Within r²SCAN, for its lowest face, rhombohedral TiNb3O6 (titanium niobium oxide) (R-3) is found to have a surface energy of 0.92 J/m² and an ionisation energy of the face of 4.63 eV.
Within DFT-r2SCAN, Mn5Si3O12 (C2/c) is found to have a shear modulus of 57 GPa and a Young's modulus of 151 GPa.
hexagonal CaZnSi (calcium zinc silicide) (P-6m2) was studied in DFT-r2SCAN, where its bulk modulus equals 60 GPa.
Within DFT-r2SCAN, tetragonal YAg6Si2 (yttrium silver silicide) (P4/mmm) is found to have a volume of 17.9 Å³ per atom.
The (010) facet of orthorhombic Lu3Ge4 (lutetium germanide) (Cmcm) was studied in DFT-r2SCAN, where its work function equals 3.46 eV.
Within r²SCAN+rVV10, cubic Pd5Se8 (palladium selenide) (F-43m) is found to have a volume of 21.8 Å³ per atom.
The (11-20) facet of rhombohedral ScWN3 (scandium tungsten nitride) (R3c) was studied in DFT-r2SCAN, where its surface energy equals 1.65 J/m².
Within r²SCAN+rVV10, tetragonal Sr5Bi2O2 (strontium bismuth oxide) (P4/mmm) (remark: with most of the surface rearranged) is found to have an elongation of the equilibrium shape of 1.2, a flatness of the equilibrium shape of 1, a share of the equilibrium shape on its main form of face of 50 %, a mean surface energy of the equilibrium shape of 0.76 J/m², a formation energy of a 5 nm particle of -1.800 eV per atom and a sphericity of the equilibrium shape of 0.96.